Computed values

| Compound | System | Theory | Remark | Energy relative to AbC AccA stacking [meV per unit cell] | Vertical separation between the closest atomic planes of neighboring layers [Å] | Electrostatic potential offset between vacuum plateaus (top minus bottom) [mV] |
|---|---|---|---|---|---|---|
| bilayer of GaSe-type Ga2SSe (S-Ga-Ga-Se from the bottom) on ZrS2 in AbC CbbC stacking | registry given bottom first, anions in caps, strained to a shared lattice constant a | DFT (LDA) | not checked against measurements | 62.10 | 3.487 | 447.7 |
| a bilayer of GaSe-type GaInS2 (S-In-Ga-S from the bottom) on ZrS2 midway between AbC AccA and AbC BaaB stacking | sites lettered from the bottom, anions in capitals, strained to a common lattice | DFT (LDA) | not checked against measurements | 22.13 | 2.965 | 426.7 |